Computed values

crystal & case & functional & remark & ε(0/-1) − E_VBM, Al0.25Ga0.75N [eV] \\
\hline
H_i near the SiO2/Al0.25Ga0.75N interface, both polar faces of Al0.25Ga0.75N & 1.5 Å into the a-SiO2 layer from interface 1 with the (0001) metal face of Al0.25Ga0.75N, bonds to 1 N when charged +1, to 1 Al when charged -1 & HISS & one site in one model; a metastable level in HSE06; the H stays a proton, with its electrons on the stack's own atoms; the same calculation in HSE06 missed its lab check & 1.89 \\